Computed values

| Compound | Space group | Case | Functional | Remark | Result |
|---|---|---|---|---|---|
| AlAs | - | (10-10) film, about 14 Å thick, with Sb for the outermost As | LAK | - | ionization potential 4.54 eV |
| AlCu5 | P2/m | - | PBE | - | formation energy -0.09 eV/atom |
| ZrHf3C2N2 | Pm | neutral missing N atom (next to 5 Hf and 1 Zr), 32-atom simulation cell, with respect to the elemental phases | LDA | doubtful: it includes the strain energy of another functional's geometry | formation energy 4.40 eV |
| Al2InGaP4 | Pm | - | PET-MAD-S 1.6 (machine-learned potential) | - | volume 21.7 Å³/atom |
| WSiGe (010) surface | Pmmn | 16.0 Å slab | PBEsol | - | surface energy 2.26 J/m2 |
| ZnCdGe2O6 | R3 | - | PBE | - | static dielectric constant 18.7 |
| ScAlO3 | R3c | (11-20) surface, 5.1 Å film | LDA | - | electron affinity 3.04 eV |
| L12 SnMg3 (111) surface | - | 12.8 Å slab | PBEsol | doubtful | density of states within about 0.2 eV of the Fermi level 0.360 states/eV per atom |
| PdAg2O2 | Immm | neutral missing Pd atom, 35-atom simulation cell, with respect to the elemental phases | WC | doubtful: it includes the strain energy of another functional's geometry | formation energy 1.66 eV |
| Ti2Te2P | - | sheet | LDA | - | density of states within about 0.4 eV of the Fermi level 0.484 states/eV per atom |
| Cr3Si-type triniobium aluminide | - | W dopant on a Nb site, 1 out of 24 | r²SCAN | - | substitution energy 0.31 eV |
| HfSiC2 (11-20) surface | P6_3mc | 6.7 Å slab | PBEsol | - | mean distance to the nearest neighbour 1.902 Å; distance between the film's outermost nuclei 5.359 Å; shortest distance between two atoms 1.800 Å |
| Ti3ZrN4 | Pm-3m | Pb dopant on a Zr site, 1 out of 4 | r²SCAN | - | density of states within about 0.4 eV of the Fermi level 0.405 states/eV per atom |
| HfTiO4 | P2/c | (001) surface, 10.1 Å film | PBE | - | electron affinity 3.80 eV |
| Sc5InN5Sb | P3m1 | Mg dopant on a Sc site (site 5 of 5), 1 out of 15 | PBE | - | density of states within about 0.4 eV of the Fermi level 0.163 states/eV per atom |
| YCI | - | Te dopant on an I site in a sheet, 1 out of 8 | revPBE | doubtful: it includes the strain energy of another functional's geometry | substitution energy 0.80 eV |
| HZO (HfZrO4) | P-4m2 | F dopant on an O site (next to 2 Hf), with 25% fluorine | r²SCAN0 | doubtful | net spin moment of the cell 0.496 μB; largest spin moment on one atom 0.358 μB |
| Pd6Ba3P3SbAs2 | Cm | - | PBE | doubtful: it includes the strain energy of another functional's geometry | energy of mixing from BaPd2PAs and BaPd2PSb in the P4mm structure 4.984 meV/atom |
| Al5GaAs4Sb2 | Cm | - | PBE | - | formation energy -0.35 eV/atom |
| Ga2SeS | - | neutral Ga-on-Se antisite in a sheet, 32-atom cell | revTPSS | - | calculated widest gap near the Fermi level 0.791 eV; calculated gap between filled and empty levels 0.000 eV |
| LuCsS2 (11-20) surface | R-3m | 7.9 Å slab | r²SCAN | - | ionization potential 4.41 eV |
| Bi2LuO4Cl | P4/mmm | Ti dopant on a Bi site, with 25% titanium | PBE | - | lattice constant a 3.815 Å; lattice constant c 8.911 Å; mean distance from the doped site to its 4 nearest neighbours 1.947 Å; change in volume per atom -3.320 % |
| WMo3N4 | P3m1 | - | LDA | - | density of states within about 0.4 eV of the Fermi level 0.386 states/eV per atom |
| TiHf2NbC4 | C2/m | - | r²SCAN | - | density of states within about 0.2 eV of the Fermi level 0.207 states/eV per atom |